Compound  Symmetry  Method  Remark  Mixing energy relative to Ag3Pb3AuSb and Ag3Pb3AuBi in the Pmm2 structure [meV per atom]
Ag6Au2BiPb6Sb  Amm2  revPBE  doubtful: it includes the strain energy of another functional's geometry  1.629